* 4H-silicon carbide, B_Si–Sc_Si complex, 4H polytype, charge -1, spin 1/2, on the hexagonal site of Si and the quasi-cubic site of Si, about Cs symmetry, nucleus: B with 4 C at 1.69 to 1.82 Å, part of the defect, 1.69 Å from the atom with the most spin: HSE (remark: in a test radical the isotropic part was over 25% off the all-electron value) smallest-magnitude principal value of the ¹¹B hyperfine tensor -19.1 MHz, intermediate-magnitude principal value of the ¹¹B hyperfine tensor -23.2 MHz, ¹¹B hyperfine tensor eigenvalue of largest magnitude -24.6 MHz, core-polarization contribution to the ¹¹B isotropic hyperfine coupling constant 1.46 MHz